TaNbC2 (space group P4/mmm), Ti substituting for Ta, 25% Ti by BLYP → density of electronic states g(E) within roughly 0.4 eV on either side of the Fermi level 0.354 states/eV per atom
CSi3 (space group P3m1), neutral vacant Si site (next to 3 C), periodic cell with 36 atoms by DFT (r2SCAN) → density of electronic states g(E) within roughly 0.4 eV on either side of the Fermi level 0.115 states/eV per atom
IrPdGe (space group P4/nmm), In substituting for Pd, 1/8 substitution by DFT-PBE → density of electronic states g(E) within roughly 0.4 eV on either side of the Fermi level 0.509 states/eV per atom
NbSn2S6 (space group P-3m1) by r2SCAN+D3(BJ) → density of electronic states g(E) within roughly 0.4 eV on either side of the Fermi level 0.227 states/eV per atom
ThNi2 (space group Fd-3m), Au substituting for Ni, 1/16 substitution by DFT-PBEsol → density of electronic states g(E) within roughly 0.4 eV on either side of the Fermi level 1.043 states/eV per atom
TiTaNbC3 (space group Cm), +0.75% biaxial strain in the (10-10) plane by DFT (LDA) → density of electronic states g(E) within roughly 0.4 eV on either side of the Fermi level 0.320 states/eV per atom
InGa2SbAs2 (space group P3m1) by DFT-PBEsol → density of electronic states g(E) within roughly 0.4 eV on either side of the Fermi level 0.042 states/eV per atom
lithium indium telluride (space group P4/mmm), neutral vacant Te site (next to 2 In and 4 Li), periodic cell with 32 atoms by DFT-PBEsol (remark: doubtful) → density of electronic states g(E) within roughly 0.4 eV on either side of the Fermi level 0.363 states/eV per atom
Hf5NbC6 (space group P-3m1), Sn substituting for Nb, 1/4 substitution by DFT (r2SCAN) → density of electronic states g(E) within roughly 0.4 eV on either side of the Fermi level 0.165 states/eV per atom
Ta2VB6 (space group R-3m) by AM05 → density of electronic states g(E) within roughly 0.4 eV on either side of the Fermi level 0.400 states/eV per atom
HfTaB2 (space group P4/mmm), Cl substituting for B (next to 4 Hf and 2 Ta), 1/16 substitution by TPSS → density of electronic states g(E) within roughly 0.4 eV on either side of the Fermi level 0.285 states/eV per atom
Ba4Mg2In2Si3Ge (space group Fmm2) by DFT-PBE → density of electronic states g(E) within roughly 0.4 eV on either side of the Fermi level 0.479 states/eV per atom
ZrOs2 (space group P63/mmc), neutral vacant Zr site, periodic cell with 36 atoms by DFT-PBE → density of electronic states g(E) within roughly 0.4 eV on either side of the Fermi level 0.943 states/eV per atom
GeSb2Se2Te2 (space group R-3m), As substituting for Se, 1/8 substitution by DFT-PBEsol → density of electronic states g(E) within roughly 0.4 eV on either side of the Fermi level 0.328 states/eV per atom
molybdenum diboride (space group P63/mmc), C substituting for B (site 2 of 3), doped with 12.5% carbon by DFT-PBE → density of electronic states g(E) within roughly 0.4 eV on either side of the Fermi level 0.420 states/eV per atom
Si5C3Ge2 (space group I-4m2) by DFT-PBEsol → density of electronic states g(E) within roughly 0.4 eV on either side of the Fermi level 0.227 states/eV per atom